With revPBE, we obtain for a 2D slab of W3Se5S (+2% equibiaxial in-plane strain) (remark: doubtful) a valence band maximum below the vacuum level of 5.08 eV. With DFT-LDA, we obtain for a sheet of Ga2TeSe (+2% uniaxial strain in its plane, at right angles to a shortest lattice vector) (remark: doubtful) a valence band maximum below the vacuum level of 5.75 eV. With revPBE, we obtain for a sheet of MoS2 (on the lattice of MoSe2) a valence band maximum below the vacuum level of 5.59 eV. Calculations on a 2D slab of gallium selenide with DFT (PBEsol) yield a valence band maximum below the vacuum level of 5.88 eV. Calculations on a sheet of Sn2SSe with LAK yield a valence band maximum below the vacuum level of 4.37 eV. With DFT (PBEsol), we obtain for a 2D slab of ScTeCl (+2% equibiaxial in-plane strain) (remark: doubtful) a valence band maximum below the vacuum level of 4.82 eV. With DFT (PBE), we obtain for a 2D slab of lead(II) oxide a valence band maximum below the vacuum level of 4.59 eV. Calculations on a 2D slab of lead(II) chloride with DFT (PBEsol) yield a valence band maximum below the vacuum level of 7.24 eV. Calculations on a 2D slab of WSSe (+2% equibiaxial in-plane strain) with HSE03 (remark: doubtful) yield a valence band maximum below the vacuum level of 5.32 eV. With HSE03, we obtain for a 2D slab of antimony(III) telluride a valence band maximum below the vacuum level of 5.10 eV. Calculations on a sheet of GeSb2Te4 with DFT (PBE) yield a valence band maximum below the vacuum level of 4.94 eV. Calculations on a 2D slab of SnSSe (+1% equibiaxial in-plane strain) with HSE06@PBE yield a valence band maximum below the vacuum level of 6.68 eV. With TPSS, we obtain for a 2D slab of GeCrTe3 (+1.2% equibiaxial in-plane strain) a valence band maximum below the vacuum level of 5.11 eV. With hybrid DFT (HSE06), we obtain for a 2D slab of CdTiCl6 a valence band maximum below the vacuum level of 8.72 eV. Calculations on a 2D slab of SnNiBr4 with DFT (PBEsol) yield a valence band maximum below the vacuum level of 5.72 eV. With DFT (r2SCAN), we obtain for a 2D slab of cadmium iodide a valence band maximum below the vacuum level of 6.70 eV. With hybrid DFT (HSE06), we obtain for a 2D slab of WSeTe (+2% in-plane uniaxial strain perpendicular to the shortest lattice vector, other dimensions fixed) a valence band maximum below the vacuum level of 5.17 eV. With DFT (PBE), we obtain for a 2D slab of SnPt3S2Se6 a valence band maximum below the vacuum level of 5.45 eV. Calculations on a 2D slab of platinum ditelluride with DFT (PBEsol) yield a valence band maximum below the vacuum level of 4.76 eV. Calculations on a 2D slab of indium(III) chloride (with the lattice vectors of InBr3) with HSE06@PBE yield a valence band maximum below the vacuum level of 9.26 eV. With DFT (PBE), we obtain for a 2D slab of ordered PbTe0.5Se0.5 (remark: doubtful) a valence band maximum below the vacuum level of 4.41 eV. With HSEsol, we obtain for a 2D slab of TiSnS4 (+2.4% equibiaxial in-plane strain) a valence band maximum below the vacuum level of 7.19 eV. Calculations on a 2D slab of GeGaSbTe4 with DFT (r2SCAN) (remark: doubtful) yield a valence band maximum below the vacuum level of 5.23 eV. With DFT (PBE), we obtain for a 2D slab of ReNbS2Te2 (remark: doubtful) a valence band maximum below the vacuum level of 4.29 eV.